Simulation summary

When an O atom (bonded to 3 In and 1 Zn; 2.89 Å from the defect) at interstitial H (charge +1; as a hydroxyl; nearest metals Zn at 2.3 Å, In at 2.5 Å, In at 2.6 Å, Ga at 2.8 Å and Zn at 3.0 Å) in amorphous InGaZnO₄ (a-InGaZnO₄) is calculated with r2SCAN (remark: not checked against measurements; a learned potential made the glass; without the cell's charged background, about 0.2 eV higher per unit of positive charge; with the core hole its sign may differ), the initial-state O 1s binding-energy shift (relative to its element's mean in the defect-free film) is -0.17 eV and the initial-state O 1s binding-energy shift (relative to the same atom without the defect) is 0.10 eV.